Calculated properties

Task: estimate the r2SCAN and r2SCAN+rVV10 result for Mg2CdTeSe2 (space group #36).
Answer: static dielectric constant 8

Task: estimate the r²SCAN result for Aurivillius-phase CaBi2Ta2O9 (space group #36).
Answer: static dielectric constant 60
Experimentally, it has a static permittivity of 81 (bismuth layer-structured, m=2, ceramic, 298 K).

Task: estimate the r2SCAN+U+rVV10 and HSE06 result for FeSn2(BO3)2 (space group #12).
Answer: static dielectric constant 12

Task: estimate the r²SCAN result for SrAlON (space group Pca21).
Answer: static dielectric constant 13

Q: What does r2SCAN+U and PBEsol+U give for BiNiO3 (space group #2)?
A: The static dielectric constant is 26.

Q: What does r²SCAN give for CaAlAsO (space group #186)?
A: The static dielectric constant is 12.

Q: What does r2SCAN+U and HSE06 give for Ca4Mn2O7 (space group #64)?
A: The static dielectric constant is 16.

Q: What does r²SCAN give for Y3Sb5O12 (space group #217)?
A: The static dielectric constant is 18.